1. Nb2Ag [I4/mcm], on the lattice of Nb2Pd: r2SCAN meta-GGA (remark: doubtful: the average over energy may be far from the value at the Fermi level itself, and can even change the other way) D(E) averaged from about 0.2 eV below to about 0.2 eV above E$_F$ 1.040 states/eV per atom
2. scandium aluminate perovskite [Pnma]: N12 E$_f$ -3.25 eV atom⁻¹
3. LaWO$_4$ (lanthanum tungsten oxide) [Cmmm], using the ScWO$_4$ cell parameters: DFT (PBEsol) lowest optical-branch frequency at the BZ center (negative for an imaginary mode) -279.1 cm-1
4. ordered CdSe$_{0.75}$Te$_{0.25}$ [Cm]: BEEF-vdW E$_f$ -0.56 eV atom⁻¹
5. scheelite lutetium orthovanadate: PET-OMAD-S (machine-learned potential) average κ$_L$ at room temperature 1.829 W/m-K, κ$_L$ (⊥ c, 300 K) 2.006 W/m-K, c-axis κ$_{lat}$ at room temperature 1.476 W/m-K, directionally averaged lattice thermal conductivity at room temperature without isotope scattering 1.830 W/m-K [expt.: LuVO4 (I41/amd): thermal conductivity 7.5 W/(m K) (single crystal, along a, undoped, approximate literature average); LuVO4 (zircon type, I41/amd): thermal conductivity 9.77 W/(m K) (along c)]
6. magnesium selenide (MgSe) [R3m], ε_[1$\bar{1}$00] = +3%, uniaxial: r2SCAN meta-GGA ΔE vs. the undeformed cell 3.631 meV atom⁻¹, σ (uniaxial, tension positive) 1.508 GPa
7. ordered GaTe$_{0.5}$Se$_{0.5}$ [Pm]: DFT-LDA directionally averaged hole effective mass (harmonic mean) 0.159 m₀, G$_{VRH}$ 17.06 GPa, E$_{Hill}$ 42.77 GPa, maximum zone-centre vibrational frequency of the computational cell 299.0 cm-1, mixing energy relative to GaSe and GaTe in the R3m structure 14.07 meV atom⁻¹, Poisson's ratio ν$_H$ in the Hill approximation 0.254
8. Fe-Co compound Fe$_2$Co$_3$ [I4/mmm]: MS1 net spin moment 2.20 μ_B/atom
9. ScSn$_2$TaO$_6$ (scandium tin tantalum oxide) [Amm2]: DFT (PBEsol) electron band mass 0.37 m₀
10. hexagonal vanadium diboride: SG4 (remark: without LO-TO splitting) ω$_{max}$(Γ) 943 cm-1
11. Rb$_4$Li$_2$BiSb (rubidium lithium bismuth antimonide) [Amm2], uniaxial ε_[001] = +3%, ε$_⊥$ = 0: TPSS calculated smallest direct gap 0.793 eV
12. gamma-Ge$_2$N$_4$Si, biaxial ε$_∥$ = +2%, (111) plane: PET-OMat-S (machine-learned potential) ΔE vs. the undeformed cell 13.81 meV atom⁻¹, avg. in-plane stress (+ = tension) 11.09 GPa